{"formula": "gas-phase reaction Al(Me-amd)(CH3)2 → Al(CH3)3 + CH3NCNCH3", "case": "Me-amd: N,N'-dimethylacetamidinate", "xc": "PBE0-D3(BJ)", "remark": "the same calculation in ωB97M-V missed its lab check on main-group barriers; the saddle lies below the separated products; a bond opens before this saddle, over an unknown barrier", "single-step activation enthalpy at 298 K [kJ mol⁻¹]": 247.7, "transition-state entropy relative to reactants at 298 K and 1 bar, one step [J/(mol K)]": 10}
{"formula": "gas-phase reaction Sr(NMe2)2 → SrH(NMe2) + MeN=CH2", "xc": "CCSD(T)//PBE0-D3(BJ)", "remark": "not checked against measurements; the saddle lies below the separated products", "single-step enthalpy barrier at 298 K [kJ mol⁻¹]": 89.9}